Mg2Sc2Cu (I4/mmm) by OFR2 -> density of electronic states g(E) within roughly 0.2 eV on either side of the Fermi level 0.706 states/eV per atom
RuV<sub>5</sub> (Cmmm, #65) by DFT-LDA -> density of electronic states g(E) within roughly 0.2 eV on either side of the Fermi level 0.964 states/eV per atom
Ba<sub>2</sub>BiIn<sub>6</sub>Sb (Amm2, #38) by BLYP -> density of electronic states g(E) within roughly 0.2 eV on either side of the Fermi level 0.433 states/eV per atom
Ti2Ni (I4/mcm), on the lattice of Hf2Ni by HSE12s -> density of electronic states g(E) within roughly 0.2 eV on either side of the Fermi level 0.665 states/eV per atom